HSE06 gives scandium(III) selenide (Sc<sub>2</sub>Se<sub>3</sub>) (Pnma) (+3% biaxial strain in the (001) plane) (remark: without LO-TO splitting) a highest phonon wavenumber at q = 0 (without LO–TO splitting) of 279 1/cm.

r²SCAN+D3(BJ) gives KNaLiVSe4 (I-4) (remark: without LO-TO splitting) a highest phonon wavenumber at q = 0 (without LO–TO splitting) of 372 1/cm.

r²SCAN gives Ga<sub>2</sub>Al<sub>5</sub>As<sub>2</sub>Sb<sub>5</sub> (R3m) (+2.4% uniaxial strain along [0001]) (remark: without LO-TO splitting) a highest phonon wavenumber at q = 0 (without LO–TO splitting) of 350 1/cm.

SevenNet-l3i5 (machine-learned potential) gives Mg2IrPtCu4 (I4/mmm) (remark: without LO-TO splitting) a highest phonon wavenumber at q = 0 (without LO–TO splitting) of 317 1/cm.

r²SCAN gives Al<sub>4</sub>P<sub>3</sub>As (Amm2) (-1.5% biaxial strain in the (010) plane) (remark: without LO-TO splitting) a highest phonon wavenumber at q = 0 (without LO–TO splitting) of 446 1/cm.

WC predicts that Na<sub>3</sub>TeF (Pm-3m) (remark: without LO-TO splitting) has a highest phonon wavenumber at q = 0 (without LO–TO splitting) of 241 1/cm.

PBEsol gives Ti<sub>2</sub>AlC (R-3m) (-1.5% biaxial strain in the (11-20) plane, other dimensions held) (remark: without LO-TO splitting) a highest phonon wavenumber at q = 0 (without LO–TO splitting) of 691 1/cm.

PBEsol gives SrCaZn2Si2 (P-3m1) (remark: without LO-TO splitting) a highest phonon wavenumber at q = 0 (without LO–TO splitting) of 311 1/cm.

r²SCAN+D3(BJ) predicts that iodine trifluoride (IF<sub>3</sub>) (Cmc2<sub>1</sub>) (at 2 GPa) (remark: without LO-TO splitting) has a highest phonon wavenumber at q = 0 (without LO–TO splitting) of 608 1/cm.

r²SCAN gives Ga<sub>2</sub>AlBN<sub>4</sub> (P3m1) (remark: without LO-TO splitting) a highest phonon wavenumber at q = 0 (without LO–TO splitting) of 1115 1/cm.

PBEsol gives Ba3Mg3AsN2H3 (R3) (remark: without LO-TO splitting) a highest phonon wavenumber at q = 0 (without LO–TO splitting) of 1155 1/cm.

HISS gives SrMn2Bi2 (P-3m1) (on the lattice of CaMn2Bi2) (remark: without LO-TO splitting) a highest phonon wavenumber at q = 0 (without LO–TO splitting) of 178 1/cm.